Simulation summary

Within r2SCAN, Cu1 Fe1 Pd3 [No. 63] is found to have a density of states within about 0.2 eV of the Fermi level of 0.453 states/eV per atom, a spin polarisation near the Fermi level of -41.76 % and a largest spin moment on one atom of 3.516 μB.